With SevenNet-0+D3(BJ) (machine-learned potential), we obtain for a nanosheet of ordered Mo₀.₂₅W₀.₇₅PBr (remark: doubtful: the cell and its end members may not have kept one structure) a ΔE_mix vs. isostructural 2D MoPBr and 2D WPBr of -1.006 meV/atom.